First-principles data

crystal & case & functional & remark & A$_{iso}$(¹⁷⁷Hf) [MHz] & ¹⁷⁷Hf anisotropic hyperfine parameter b (A∥ = a + 2b) [MHz] \\
\hline
m-HfO$_{2}$ & Ca-W pair ($\mathrm{Ca_{Hf}}$–$\mathrm{W_{Hf}}$), charge +1, spin 1/2, about C1 symmetry, nucleus: Hf with 7 O at 2.04 to 2.23 Å, 2.22 Å from the atom with the most spin & DD-PBE0 on HSE06 geometries & this charge is never the stable one; the isotropic part lacks core polarization & -14.6 & -0.64 \\